Computed values

* Ca3Ni4Si4 in I-43m, neutral Ni(Si) center, supercell size: 33 atoms, reference: pure elements: PET-OMat-S (machine-learned potential) ΔEf 1.59 eV
* shandite Co3Sn2Se2, neutral V(Se) center, supercell size: 28 atoms, reference: pure elements: PBEsol ΔEf 2.19 eV
* Cs2SeF2Cl4 in I4/mmm, neutral V(Cs) center, supercell size: 36 atoms, reference: pure elements: r2SCAN ΔEf 5.51 eV
* TaW3SSe7 in P3m1, neutral Ta-on-W antisite (site 1 of 3), 36-atom cell, from the pure elements: PET-OMat-S (machine-learned potential) (remark: doubtful: it includes the strain energy of another functional's geometry) ΔEf -0.74 eV
* ThAsS in P4/nmm, neutral V(As) center, supercell size: 24 atoms, reference: pure elements: HSE06 (remark: doubtful: it includes the strain energy of another functional's geometry) ΔEf 1.52 eV
* PdIn in P6/mmm, neutral He(i) center, In-rich limit, 36-atom supercell: PET-OMat-S (machine-learned potential) ΔEf 0.45 eV
* CaZnAl in C2/m, neutral O interstitial, 36-atom cell, from the pure elements: HSE06 (remark: doubtful: it includes the strain energy of another functional's geometry) ΔEf -3.89 eV
* Ir3Co in Pmmm, neutral V(Ir) center (next to 4 Co and 8 Ir), Ir-rich limit, 32-atom supercell: r2SCAN ΔEf 2.04 eV
* Y3Ni8Ga in Cm, neutral Ga(Y) center (next to 1 Ga, 12 Ni and 3 Y), supercell size: 36 atoms, reference: pure elements: r²SCAN+SOC (remark: doubtful: it includes the strain energy of another functional's geometry) ΔEf 0.68 eV
* TaMnRuGa in F-43m, neutral Ga(Ru) center, supercell size: 32 atoms, reference: pure elements: PBEsol ΔEf 1.59 eV
* TiNb4TaC6 in P1, neutral V(C) center (next to 4 Nb and 2 Ta), supercell size: 36 atoms, reference: pure elements: PET-OMAD-S (machine-learned potential) ΔEf 0.13 eV
* CsBi2Br7 in P-1, neutral V(Br) center (site 4 of 7), supercell size: 40 atoms, reference: pure elements: SevenNet-0+D3(BJ) (machine-learned potential) ΔEf 1.83 eV
* Hf2TiCu4Si4 in C2/m, neutral Cu(Si) center (next to 2 Cu, 4 Hf, 1 Si and 2 Ti), supercell size: 33 atoms, reference: pure elements: PBEsol ΔEf 1.09 eV
* Hf3Zr2C4N in R-3m, neutral C vacancy (next to 6 Hf), 30-atom cell, from the pure elements: rMS-RPBEl (remark: doubtful: it includes the strain energy of another functional's geometry) ΔEf 1.27 eV
* TiTaWRu in P4mm, neutral V(Ta) center, supercell size: 32 atoms, reference: pure elements: PBEsol ΔEf 4.45 eV
* Hg6SSe2Te3 in P1, neutral Se(Te) center (site 1 of 3), supercell size: 36 atoms, reference: pure elements: r2SCAN (remark: doubtful: it includes the strain energy of another functional's geometry) ΔEf -0.23 eV